Simulation summary

1. Ag$_5$ZnAl$_6$ (Cmmm): r2SCAN product of resistivity and electron mean free path along the least favourable axis 9.55 ×10⁻¹⁶ Ω m²
2. LaPtAu (Pmma): r2SCAN product of resistivity and electron mean free path along the least favourable axis 25.4 ×10⁻¹⁶ Ω m²
3. ZrNi$_2$Ga$_3$ (P6/mmm): r2SCAN product of resistivity and electron mean free path along the least favourable axis 14.7 ×10⁻¹⁶ Ω m²
4. MgCu$_6$Al$_6$ (Immm): r2SCAN product of resistivity and electron mean free path along the least favourable axis 14.8 ×10⁻¹⁶ Ω m²
5. PdCuAg (Cmcm): r2SCAN product of resistivity and electron mean free path along the least favourable axis 13.8 ×10⁻¹⁶ Ω m²
6. Ta$_2$RhAl$_3$ (P6$_3$/mmc): r2SCAN product of resistivity and electron mean free path along the least favourable axis 20.4 ×10⁻¹⁶ Ω m²
7. TiTa6Rh (Amm2): r2SCAN product of resistivity and electron mean free path along the least favourable axis 8.37 ×10⁻¹⁶ Ω m²
8. Y$_3$Cu$_2$Ga (P$\bar{3}$m1): r2SCAN product of resistivity and electron mean free path along the least favourable axis 30.1 ×10⁻¹⁶ Ω m²
9. Y3Mg3CuZnAl (P-6): r2SCAN product of resistivity and electron mean free path along the least favourable axis 59.7 ×10⁻¹⁶ Ω m²
10. CaPtCu (Imma): r2SCAN product of resistivity and electron mean free path along the least favourable axis 22.0 ×10⁻¹⁶ Ω m²
11. Ag$_6$ZnGa$_5$ (C2/m): r2SCAN product of resistivity and electron mean free path along the least favourable axis 12.2 ×10⁻¹⁶ Ω m²
12. Zr$_2$TiPd (P4/mmm): r2SCAN product of resistivity and electron mean free path along the least favourable axis 19.6 ×10⁻¹⁶ Ω m²
13. CaLaRhGa (Amm2): r2SCAN product of resistivity and electron mean free path along the least favourable axis 29.5 ×10⁻¹⁶ Ω m²
14. Gd$_2$YMg$_3$Pd$_2$Au (Amm2): r2SCAN product of resistivity and electron mean free path along the least favourable axis 31.0 ×10⁻¹⁶ Ω m²
15. BaCa$_3$Zn$_4$ (P4/mmm): r2SCAN product of resistivity and electron mean free path along the least favourable axis 15.7 ×10⁻¹⁶ Ω m²
16. YAu$_4$In$_3$ (R$\bar{3}$m): r2SCAN product of resistivity and electron mean free path along the least favourable axis 15.6 ×10⁻¹⁶ Ω m²
17. Li$_2$BaCu$_2$P$_2$ (R$\bar{3}$m): r2SCAN product of resistivity and electron mean free path along the least favourable axis 71.1 ×10⁻¹⁶ Ω m²
18. TaMnCo (Imma): r2SCAN product of resistivity and electron mean free path along the least favourable axis 17.1 ×10⁻¹⁶ Ω m², transport spin polarization P$_t$ -6 %
19. SrRuGa3 (C2/m): r2SCAN product of resistivity and electron mean free path along the least favourable axis 416 ×10⁻¹⁶ Ω m²
20. CaYSc (C2/m): r2SCAN product of resistivity and electron mean free path along the least favourable axis 91.9 ×10⁻¹⁶ Ω m²
21. Rh$_6$B$_3$As (P2$_1$/m): r2SCAN product of resistivity and electron mean free path along the least favourable axis 69.4 ×10⁻¹⁶ Ω m²
22. CuZn$_2$SnSe$_4$ (I$\bar{4}$2m): r2SCAN+rVV10 product of resistivity and electron mean free path along the least favourable axis 127 ×10⁻¹⁶ Ω m²
23. BaMg$_2$AgZn (I4mm): r2SCAN product of resistivity and electron mean free path along the least favourable axis 16.1 ×10⁻¹⁶ Ω m²
24. Lu$_3$Ru$_2$Ge$_3$ (Cmcm): r2SCAN product of resistivity and electron mean free path along the least favourable axis 55.6 ×10⁻¹⁶ Ω m²